Computed values

ordered Hg0.5Zn0.5S0.25Te0.75 (Pmmm) by optB88-vdW => DOS near E_F (about ±0.2 eV) 0.367 states/eV per atom
fcc Ar, at 4.5 GPa by vdW-DF3-opt1 => volume 24.6 Å³ per atom